First-principles data

Crystal, Symmetry, Theory, Calculated smallest valence-to-conduction band gap at the same k-point [eV], experiment
tetragonal GaInP2, P-4m2, PBE0@PBE, 2.477, "Ga0.5In0.5P (alloy, F-43m): band gap 1.98 eV"